crystal & case & method & remark & result \\
\hline
otherwise clean Si(001)-(2×1) surface & reaction H* + H* → H2(g) (recombinative desorption) at the two atoms of one dimer (Si-H and C-H), slab model with a 2.36 nm² lateral cell & transition-state theory on HSE06-D3(BJ)//r2SCAN+rVV10 & r2SCAN+rVV10 missed its lab check on barriers & log10 of the rate constant of crossing the barrier in s⁻¹ (400 °C) -6.7; log10 of the rate constant of crossing the barrier in s⁻¹ (600 °C) -2.0; log10 of the rate constant of crossing the barrier in s⁻¹ (800 °C) 0.9; log10 of the rate constant of crossing the barrier in s⁻¹ (1000 °C) 3.0 \\
otherwise H-terminated Si(001)-(2×1) & reaction F* + H* → HF(g) (recombinative desorption) at the two atoms of one dimer (Ge-F and Ge-H), slab model with a 2.36 nm² lateral cell & transition-state theory on ωB97M-V//r2SCAN+rVV10 & r2SCAN+rVV10 missed its lab check on barriers & log10 of the rate constant of crossing the barrier in s⁻¹ (400 °C) -1.5; log10 of the rate constant of crossing the barrier in s⁻¹ (600 °C) 1.9; log10 of the rate constant of crossing the barrier in s⁻¹ (800 °C) 4.0; log10 of the rate constant of crossing the barrier in s⁻¹ (1000 °C) 5.5 \\
amorphous SiO2 with 4.1 OH per nm² & reaction O-H* + SiMe3(OMe) → O-SiMe2(OMe)* + CH4 (first ligand exchange), 1.45 nm² cell & transition-state theory on ωB97M-V//r2SCAN+rVV10 with a CCSD(T) cluster correction & r2SCAN+rVV10 missed its lab check on barriers; a higher saddle may lie on the way; one patch of a glass that a learned potential made; the reference surface relaxed to a lower form & log10 of the rate constant of crossing the barrier in s⁻¹ (from the adsorbed state, 100 °C) -15.2; log10 of the rate constant of crossing the barrier in s⁻¹ (from the adsorbed state, 200 °C) -9.5; log10 of the rate constant of crossing the barrier in s⁻¹ (from the adsorbed state, 300 °C) -5.7; log10 of the rate constant of crossing the barrier in s⁻¹ (from the adsorbed state, 400 °C) -3.1 \\
Si(100)-(2×1) with one OH and one H on each dimer, all OH on the same side of the dimer row & etch step (*Si)2(*SiH)Si(OH) + HF(g) + H2O(g) → (*Si)2(*SiH)SiF + H2O(g) + H2O(g) (HF replacing OH, with H2O as the proton's relay), periodic surface cell, 1.18 nm² in area & transition-state theory on rev-vdW-DF2//r2SCAN+rVV10 & r2SCAN+rVV10 missed its lab check on barriers; a higher saddle may lie on the way; the products lie above the transition state & log10 of the rate constant of crossing the barrier in s⁻¹ (from the adsorbed state, 25 °C) -0.3; log10 of the rate constant of crossing the barrier in s⁻¹ (from the adsorbed state, 250 °C) 4.7; log10 of the rate constant of crossing the barrier in s⁻¹ (from the adsorbed state, 600 °C) 7.3 \\